compound & case & theory & remark & core-level C 1s binding-energy shift (relative to C bonded to H, 2 C and Hf in gaseous HfCp(NMe2)3, after adding the adsorbate-free surface's work function) [eV] \\
\hline
bare (110)-oriented tungsten surface & C atom (bonded to H and 2 C, and to 2 W of the surface; one of 3 alike) of intact adsorbed HfCp(NMe2)3, coverage 0.88 per nm² & RPBE ΔSCF on r2SCAN+rVV10 geometries & not checked against measurements; partly dissociated, with a bond stretched by over 18% & -0.92 \\